Crystal, Space group, Method, Remark, Result
Er2 Se4 Yb1, Pnma, HSE06, 4f levels left out, calculated least direct gap 1.02 eV
As1 Co1 O6 Ru1, P-31c, HSE06, -, calculated least direct gap 1.94 eV
Ba1 Cr1 H8 Mg2, P-3m1, HSE06, -, calculated least direct gap 1.48 eV
Rb3SmSc2Te6, C2/m, HSE06, 4f levels left out, calculated least direct gap 2.43 eV
Co2 F8 Fe1 Na1, Cmmm, r²SCAN+U, -, calculated least direct gap 2.07 eV
Br4 I1 In1, C2/c, HSE06, -, calculated least direct gap 3.15 eV; calculated band gap with spin-orbit coupling 2.83 eV; calculated least direct gap with spin-orbit coupling 3.01 eV
Ag1 Cr1 F8 Li2, Cmmm, r²SCAN+U, -, calculated least direct gap 0.58 eV
SrFeTeO6, P-31c, HSE06, -, calculated least direct gap 1.62 eV
Co1 F5 Ru1, C2/c, HSE06, -, calculated least direct gap 2.65 eV
Au3 Br2 I1 Rb6, C2/m, r²SCAN+rVV10, -, calculated least direct gap 3.27 eV; calculated band gap with spin-orbit coupling 3.16 eV
Ag1 Br3 Ga1 I1, P1, HSE06, -, calculated least direct gap 3.76 eV; calculated band gap with spin-orbit coupling 3.59 eV; calculated least direct gap with spin-orbit coupling 3.59 eV
Cl3 Pm1 Y1, C2/m, HSE06, 4f levels left out, calculated least direct gap 1.24 eV